Computed values

Q: What does r²SCAN give for hexagonal Co3Mn2Th (P6/mmm, no. 191)?
A: The E_form is -0.07 eV/atom.

Q: What does r²SCAN give for LiLa2OsO6 (P21/c)?
A: The current spin polarization P (maximized over direction) is 0.0 %, the max. AM spin splitting is 0.00 eV, the mean altermagnetic band splitting is 0.000 eV and the energy gain of the most stable altermagnetic configuration over the lowest non-altermagnetic one is -2.3 meV per magnetic atom.